gaseous IrI (name: iridium monoiodide) was studied in B2GP-PLYP-D3(BJ)//ωB97X-D3(BJ) (remark: not checked against measurements), where its first vertical ionization energy equals 8.46 eV.

the gas-phase protolysis Si(CH3)3(N(CH3)2) + HCOOH → Si(CH3)3(OCHO) + HN(CH3)2 was studied in transition-state theory with Eckart tunneling on ωB97M-V//ωB97X-D3(BJ) (remark: this method missed its lab check on rates; overstated, as the saddle lies below the reactants), where its decadic logarithm of the reaction rate constant in cm³ per molecule per second at 100 °C in the high-pressure limit equals -17.5, its decadic logarithm of the reaction rate constant in cm³ per molecule per second at 200 °C in the high-pressure limit equals -17.1, its decadic logarithm of the reaction rate constant in cm³ per molecule per second at 300 °C in the high-pressure limit equals -16.9 and its decadic logarithm of the reaction rate constant in cm³ per molecule per second at 400 °C in the high-pressure limit equals -16.7.

HfO2 in the tetragonal P42/nmc phase with 6.25% cerium substitution on the cation sublattice (in-plane lattice fixed to the polar phase's (001) plane at -3% biaxial strain, most stable orientation of this phase, one Hf30Ce2O64 special quasirandom structure) was studied in HSE06 on r2SCAN+rVV10 geometries (remark: not checked against measurements), where its calculated band-gap energy (counting any defect levels) equals 4.29 eV.

Within optB88-vdW//r2SCAN+rVV10, the reaction O-H* + HfCl4 → O-HfCl3* + HCl on hydroxylated monoclinic HfO2(-111) slab with a terminal OH density of 2.3 nm⁻² and a bridging OH density of 2.3 nm⁻² (lateral cell area: 1.31 nm²) (remark: not checked against measurements) is found to have a reaction energy from the separated reactants to the adsorbed products of -2.18 eV, an energy of the separated products relative to the separated reactants of -1.50 eV and a desorption energy of the gaseous by-product of 0.68 eV.

The reaction Si-H* + Hf(NEtMe)4 → Si-Hf(NEtMe)3* + HNEtMe (Hf(NEtMe)4 = tetrakis(ethylmethylamido)hafnium) on dimerized Si(100)-(2×1) surface saturated with one H atom per dimer atom (lateral cell area: 1.18 nm²) was studied in rev-vdW-DF2//r2SCAN+rVV10 (remark: r2SCAN+rVV10 missed its lab check on barriers; crowded by its periodic images), where its activation energy from the adsorbed state equals 0.52 eV and its apparent barrier (transition state vs. separated reactants) equals -0.23 eV.

A Mg atom occupying an In lattice site (Mg_In) in rhombohedral ZnInGaO4 in R3m (ordered cell, q = +1, no phonon-electron scattering, isotropic average) was studied in r2SCAN + T-matrix and Boltzmann transport (remark: this method missed its lab check on dopants that give free carriers; the defect's scattering is probably a little low; the real, disordered material conducts heat much less well), where its lattice thermal conductivity at room temperature for a defect concentration of 1 × 10¹⁷ cm⁻³ equals 24.8 W m-1 K-1, its phononic thermal conductivity at room temperature with 1 × 10¹⁸ defects per cubic centimeter equals 24.6 W m-1 K-1, its k_L (300 K, defect conc. 1e19 cm⁻³) equals 23.7 W m-1 K-1, its phonon thermal conductivity at room temperature and a defect density of 1 × 10²⁰ cm⁻³ equals 18.5 W m-1 K-1 and its lattice thermal conductivity (LTC) with 1 × 10^21 defects/cm^3 at room temperature equals 9.37 W m-1 K-1.

A substitutional Zn dopant (Zn_C) in diamond (C) ([defect] = 1×10²⁰ cm⁻³, q = -2, ignoring scattering from mobile carriers) was studied in PBEsol (partly with r2SCAN force constants) + T-matrix and Boltzmann transport (remark: the same calculation in r2SCAN missed its lab check on dopants that give free carriers; from a small supercell, whose images affect the defect strongly), where its average phonon-defect scattering rate at 4 THz equals 1.8 ns⁻¹, its average phonon-defect scattering rate at 6 THz equals 28 ns⁻¹, its average phonon-defect scattering rate at 8 THz equals 730 ns⁻¹, its average phonon-defect scattering rate at 12 THz equals 73 ns⁻¹, its average phonon-defect scattering rate at 16 THz equals 120 ns⁻¹ and its average phonon-defect scattering rate at 24 THz equals 100 ns⁻¹.

Within r²SCAN, β-LiAg in Pm-3m (remark: not checked against measurements) is found to have a G/A (ballistic) across (001) of 0.769 ×10¹⁵ S/m², a G/A (ballistic) across (110) of 0.745 ×10¹⁵ S/m², a G/A (ballistic) across (111) of 0.804 ×10¹⁵ S/m² and a mean ballistic G/A, averaged over all planes of 0.772 ×10¹⁵ S/m².

Within a collision-limit estimate on PBE0-D3(BJ), the gas-phase reaction BH2(CF3) → BH(CF3) + H (remark: not checked against measurements) is found to have a log10 of the upper-bound first-order rate constant (s⁻¹) in the high-pressure limit at 200 °C of -30.7, a log10 of the upper-bound first-order rate constant (s⁻¹) in the high-pressure limit at 300 °C of -22.4 and a log10 of the upper-bound first-order rate constant (s⁻¹) in the high-pressure limit at 400 °C of -16.5.

Within B2GP-PLYP-D3(BJ)//ωB97X-D3(BJ), dissociative electron attachment to gas-phase BF(OH)2 producing BF(OH)⁻ and OH (remark: not checked against measurements) is found to have a thermochemical threshold at 0 K of 5.62 eV.

Within HSE06-D3(BJ)//r2SCAN+rVV10, the reaction O-H* + Si(nPr)(OMe)3 → O-Si(nPr)(OMe)2* + MeOH (Si(nPr)(OMe)3 = trimethoxy(propyl)silane) on amorphous Ta2O5 with 4.7 OH/nm² (lateral cell area: 1.27 nm²) (remark: not checked against measurements; one patch of a glass that a learned potential made; other bonds change too; the slab has a lower form) is found to have a reaction energy from the separated reactants to the adsorbed products of -2.09 eV, an energy of the separated products relative to the separated reactants of -1.31 eV and a desorption energy of the gaseous by-product of 0.78 eV.

Within optB88-vdW//rev-vdW-DF2, the formation of MoCl4* and O* from MoOCl4* on the Mo/N-terminated β-Mo2N(001) slab (remark: the same calculation in rev-vdW-DF2 missed its lab check; it probably has a faster way to split) is found to have an E_TS − E_IS, with the adsorbed reactant as initial state of 1.40 eV and a transition-state energy referenced to the vapour-phase reactant of -4.91 eV.

Within r2SCAN ΔSCF on r2SCAN+rVV10 geometries, an O atom (bonded to C and Si, and to Si of the surface) of intact adsorbed SiMe3(OMe) on dried amorphous SiO2, with strained, exposed Si and 1.4 free OH per nm² (coverage 0.69 per nm²) (remark: its lab check passed, but had no case like this; one small patch, and a learned potential made the glass; the surface is metastable, as it has a lower form) is found to have an O 1s binding energy (referenced to the vacuum level of the adsorbate-free surface, calibrated to one measured line) of 540.06 eV, a ΔBE(O 1s) vs. the substrate peak of 1.89 eV, an O 1s XPS shift due to initial-state effects, measured from the substrate's own peak of 2.11 eV and a final-state component of the O 1s CLS (referenced to the substrate line) of -0.22 eV.

F on S's site in 3R-MoS2 in R3m (on the 3a site with 3 Mo neighbours at a mean 2.40 Å) was studied in DD-RSH-CAM (remark: this method missed its lab check), where its ε(+/0) − E_v equals 0.48 eV, its E_c − ε(+/0) equals 0.90 eV, its ε(0/-) − E_v equals 1.23 eV and its E_c − ε(0/-) equals 0.15 eV.

Within r²SCAN, Zn_Ru at the (111) CTB in cubic Ru in Fm-3m (remark: not checked against measurements; the reference site may not be converged) is found to have a segregation energy at the site closest to the fault plane (negative = bound) of 0.129 eV and an E_seg at the most stable site near the fault, negative for binding of -0.085 eV.

H substituting for one Cu atom at a depth of 3.5 Å in Al-terminated θ-CuAl2(001) (H sits at the side of the vacancy, whose formation is included) was studied in BEEF-vdW on rescaled rev-vdW-DF2 geometries (remark: the same calculation in rev-vdW-DF2 missed its lab check on pure metals), where its substitution energy (H taken from gaseous ½ H2, Cu returned to solid Cu) equals 1.58 eV.

Within r²SCAN, a V_O filled by one H in amorphous In-Zn-O, In:Zn = 1:5 (q = 0, H–Zn = 1.57 and 1.74 Å, nearest O at 2.41 Å from H) (remark: a learned potential made the glass) is found to have a H Bader charge of -0.40 e.

Tetrakis(dimethylamido)molybdenum adsorbed on a full inhibitor layer of acetylacetone (enol) (bound by Hacac + NH2* → C5H7O2* + NH3; 3.4 per nm²) on non-crystalline Si3N4 with 4.3 surface NH2 and 4.3 surface NH per square nanometer (1.16 nm² surface unit cell, gas-phase pressure of 10 Pa) was studied in transition-state theory on optB88-vdW//r2SCAN+rVV10 (remark: not checked against measurements; one patch of a glass that a learned potential made; the slab has a lower form; with estimated vibrations), where its log10 θ_mol,eq (fractional, non-reactive) at 250 °C equals -4.8.

An O atom (bonded to 2 In and 2 Zn; to 3 In and 2 Zn without the defect; 3.13 Å from the defect) at interstitial H (charge -1; as a hydroxyl; nearest metals Ga at 2.3 Å, Zn at 2.5 Å, Ga at 2.6 Å, In at 2.8 Å and In at 2.8 Å) in amorphous In-Ga-Zn-O (In:Ga:Zn = 3:2:1) was studied in r²SCAN (remark: not checked against measurements; a learned potential made the glass; metals trap two of the electrons, and in HSE06 such forms are almost never as stable as charge +1; includes a lasting rearrangement of the glass; without the cell's charged background, about 0.2 eV higher per unit of positive charge; with the core hole its sign may differ), where its initial-state ΔBE(O 1s) vs. the O mean in the defect-free film equals -0.38 eV and its initial-state contribution to the O 1s binding energy shift, referenced to the same atom with no defect present equals -0.64 eV.

Within DD-PBE0, substitutional N at the O site in a-InGaZnO with In:Ga:Zn = 2:1:1 (O position with first-shell Ga at 1.83, 1.88 Å and In at 2.12 Å in the undefected host, E_F at the CB minimum, (1/2)N2 and (1/2)O2 as energy references) (remark: a learned potential made the glass; not checked against measurements, and a related check on crystals missed; one site in one model) is found to have a defect formation energy, q = +1 of 5.65 eV and a defect formation energy, q = -1 of 3.60 eV.

the gas-phase dissociative ionization e⁻ + InMe2(OSiMe3) → InMe(OSiMe3)⁺ + CH3 + 2 e⁻ was studied in ωB97M-V//ωB97X-D3(BJ) (remark: not checked against measurements), where its thermochemical threshold at 0 K equals 9.07 eV.

The reaction In(CH3)3(g) → In(CH3)2* + CH3* (dissociative adsorption; In(CH3)2 goes to the N atom and CH3 to the Ga atom) at two bonded surface atoms (bare Ga and bare N) on clean (10-10) face of GaN (1.32 nm² slab cell) was studied in r2SCAN+rVV10, where its In-N bond length of the newly formed bond in the product equals 2.15 Å and its C-Ga bond length of the newly formed bond in the product equals 1.98 Å.

Within r2SCAN + spin-orbit coupling + a Boltzmann size-effect model, W5Si3 in I4/mcm (averaged over orientations, single crystal with fully diffuse surfaces) (remark: not checked against measurements; its bulk resistivity comes from a calculation that missed its lab check) is found to have a film resistivity ρ at t = 5 nm, T = 295 K of 79.2 micro-ohm cm, a film resistivity ρ at t = 10 nm, T = 295 K of 70.4 micro-ohm cm, a film resistivity ρ at t = 20 nm, T = 295 K of 66.3 micro-ohm cm and a film resistivity ρ at t = 50 nm, T = 295 K of 64.0 micro-ohm cm.

Within r2SCAN-D4/SMD//B3LYP-D4, the aqueous cleavage of the Sb-O bond of Sb(OH)2-OSb(OH)2 (a cluster model of the native oxide of a III-V compound of Sb) by F⁻ (3 further explicit waters, etchant at 1 mol/L, associative path) (remark: this method missed its lab check) is found to have a Gibbs energy of the third reaction intermediate (adduct) minus the summed Gibbs energies of the individual reactants at 25 °C of 45.8 kJ mol⁻¹ and a Gibbs free energy change from the separated reactants to the product complex at 25 °C of 26.2 kJ mol⁻¹.